{"formula": "(CH3)3CNH2* dissociation to CH3C(CH2)(CH3)NH2* + H* on Cl/Ru(0001) with 5.9 Cl atoms/nm²", "case": "1.02 nm² cell", "xc": "harmonic transition-state theory on RPBE//rev-vdW-DF2", "remark": "any barrier to entering the layer is left out; may be too fast, as any rise to the separated fragments isn't counted", "log10 of the reaction probability per collision from the gas (300 °C, if the layer doesn't block it)": -16.8}
{"formula": "reaction Mo((CH3)3CN)2Cl2* → Mo(CH3C(CH2)(CH3)N)((CH3)3CN)Cl2* + H* on Mo(110) precovered with 5.7 CH3 per nm²", "case": "1.75 nm² cell", "xc": "harmonic transition-state theory on r²SCAN+rVV10//rev-vdW-DF2", "remark": "the same calculation in rev-vdW-DF2 missed its lab check on clean surfaces' barriers; may be too fast, as any rise to the separated fragments isn't counted", "log10 of the reaction probability per collision from the gas (300 °C, if the layer doesn't block it)": 0.0}
{"formula": "reaction Ir(cod)(Cp)* → Ir(cyclo[CCH2CH2CHCHCH2CH2CH])(Cp)* + H* on Ir(211) precovered with 5.5 H per nm²", "case": "1.82 nm² cell, cod: 1,5-cyclooctadiene", "xc": "harmonic transition-state theory on optB88-vdW//rev-vdW-DF2", "remark": "the same calculation in rev-vdW-DF2 missed its lab check on clean surfaces' barriers; the barrier may be far too high, as the path may not begin at the reactant's lowest pose; may be too fast, as any rise to the separated fragments isn't counted", "log10 of the reaction probability per collision from the gas (300 °C, if the layer doesn't block it)": 0.0}
{"formula": "the reaction CH3CH2I* → CH2CH2I* + H* on Rh(111) precovered with 3.0 CH2CHCH2 per nm²", "case": "1.01 nm² cell", "xc": "harmonic transition-state theory on optB88-vdW//rev-vdW-DF2", "remark": "the same calculation in rev-vdW-DF2 missed its lab check on clean surfaces' barriers; any barrier to entering the layer is left out", "log10 of the reaction probability per collision from the gas (300 °C, if the layer doesn't block it)": -4.9}
{"formula": "splitting of adsorbed CO2 into adsorbed CO and one O adatom on the Si-terminated (112) face of tetragonal MoSi2 precovered with oxygen at an areal density of 7.3 atoms/nm²", "case": "1.24 nm² cell", "xc": "harmonic transition-state theory on optB88-vdW//rev-vdW-DF2", "remark": "the same calculation in rev-vdW-DF2 missed its lab check on clean surfaces' barriers; the layer has a lower arrangement that the search missed; the surface itself rearranges; counts from the reactant's rearranged layer; the top may be too high, as its layer is in a higher form than the reactant's; may include a further rebuilding of the surface; any barrier to entering the layer is left out; only an estimate, as no saddle converged", "log10 of the reaction probability per collision from the gas (300 °C, if the layer doesn't block it)": -3.8}
{"formula": "reaction Ni(EtCp)2* → Ni(EtCp)* + (EtCp)* on Ni/Si-terminated NiSi(111) precovered with 5.2 Cl per nm²", "case": "1.54 nm² cell", "xc": "harmonic transition-state theory on rev-vdW-DF2", "remark": "this method missed its lab check on clean surfaces' barriers; the layer rearranges into a higher form than its reference, and a lower one may exist; the search may have missed a lower arrangement of the layer; a lower path may have been missed; any barrier to entering the layer is left out; DFT didn't follow the whole path; the saddle is mainly another motion than the bond's breaking; may be too fast, as any rise to the separated fragments isn't counted", "log10 of the reaction probability per collision from the gas (300 °C, if the layer doesn't block it)": -6.3}
{"formula": "the reaction Ru(acac)3* → Ru(acac)2* + acac* on Al-terminated RuAl(100) precovered with 11.2 H per nm²", "case": "1.61 nm² cell, acac: acetylacetonate", "xc": "harmonic transition-state theory on optB88-vdW//rev-vdW-DF2", "remark": "the same calculation in rev-vdW-DF2 missed its lab check on clean surfaces' barriers; any barrier to entering the layer is left out; may be too fast, as any rise to the separated fragments isn't counted", "log10 of the reaction probability per collision from the gas (300 °C, if the layer doesn't block it)": 0.0}